Simulation summary

LDA gives the (001) CoAl12 surface (Im-3, No. 204) (3.7-Å-thick slab) (remark: doubtful: it includes the strain energy of another functional's geometry) a surface energy γ of 1.23 J m⁻².
PBEsol predicts that the (001) Ti8Al surface (I4/mmm, No. 139) (3.9-Å-thick slab) has a surface energy γ of 1.77 J m⁻².
r2SCAN+SOC gives the (110) MgPdAuZn surface (F-43m, No. 216) (8.8-Å-thick slab) a surface energy γ of 1.07 J m⁻².
SevenNet-l3i5 (machine-learned potential) predicts that the (110) HfIrCoIn surface (F-43m, No. 216) (4.5-Å-thick slab) has a surface energy γ of 1.31 J m⁻².
PBEsol gives the (11-20) Sc2GeTe surface (R3m, No. 160) (9.9-Å-thick slab) a surface energy γ of 1.21 J m⁻².
LDA gives the (100) CaNi2P4 surface (Fddd, No. 70) (3.8-Å-thick slab) (remark: doubtful: it includes the strain energy of another functional's geometry) a surface energy γ of 1.06 J m⁻².
PET-OMat-S (machine-learned potential) predicts that the (010) Sc4NS surface (C2/m, No. 12) (5.0-Å-thick slab) has a surface energy γ of 1.24 J m⁻².
rMS-RPBEl gives the (001) Ca2MgO3 surface (Immm, No. 71) (19.5-Å-thick slab) (remark: doubtful: it includes the strain energy of another functional's geometry) a surface energy γ of 1.32 J m⁻².